Calculated properties

r²SCAN predicts that KAg$_{2}$GeTe$_{4}$ [I$\bar{4}$2m] has a formation enthalpy of -0.32 eV atom⁻¹.

GGA-PBE predicts that BC8N [R3m] has an atomic volume of 5.8 Å^3/atom.

GGA-PBEsol predicts that LiCrPb6S2 [Cm] has an atomic volume of 24.2 Å^3/atom.

r2SCAN+rVV10 gives Co(OH)F [Pmn2$_{1}$] an atomic volume of 8.8 Å^3/atom.

r²SCAN predicts that Ta$_{2}$Mo$_{2}$Fe$_{3}$ [P6/mmm] has a formation enthalpy of -0.03 eV atom⁻¹.

r²SCAN gives LiMo3Se3 [P-3] an atomic volume of 21.2 Å^3/atom.

r2SCAN+rVV10 gives La$_{6}$Sn$_{3}$Br$_{2}$Cl$_{4}$ [P3m1] a calculated density of 5.20 g cm⁻³, an E$_{hull}$ (compound itself excluded from the hull) of 30 meV/atom and a cohesive energy (E$_{coh}$) of 4.78 eV atom⁻¹.

r²SCAN predicts that NiFe2O4 [R3m] has a formation enthalpy of -1.50 eV atom⁻¹. In experiments on NiFe2O4 (Fd-3m), the formation enthalpy is -1081.1 kJ/mol.

GGA-PBEsol predicts that MnPt$_{3}$O$_{6}$ [Cmmm] has an atomic volume of 11.2 Å^3/atom.

GGA-PBE predicts that Ti$_{4}$Ni$_{3}$Al$_{5}$ [Amm2] has a maximum atomic magnetic moment μ$_{max}$ of 0.58 μ_B, a saturation magnetisation μ_0M_s of 0.22 T, a Fermi-level spin polarization magnitude of 12 % and a FM stabilisation energy against the most favourable competing order of 4 meV per magnetic atom.

r2SCAN+rVV10 gives Cs2Mn3Se4 [Ibam] an atomic volume of 28.9 Å^3/atom.

r²SCAN gives KCuCrF$_{6}$ [I$\bar{4}$m2] a total magnetic moment per atom of 0.00 Bohr magnetons per atom.